[DFT (PBEsol)] hydroxylated (101) face of α-cristobalite SiO2 with 4.9 OH nm⁻² present as single silanols, band of the O-H stretch of hydrogen-bonded OH bonded to Hf and Si (one mode per cell) at the reacting site after the step O-SiMe3* + HfCl4 → O-HfCl3* + SiMe3Cl (earlier: SiMe3(NMe2) binds at O-H and loses NMe2 as HNMe2), slab model with a cell area of 1.6 nm² (remark: not checked against measurements; the product may have lower forms): infrared intensity (per cell, field normal to the surface) = 1.5 km/mol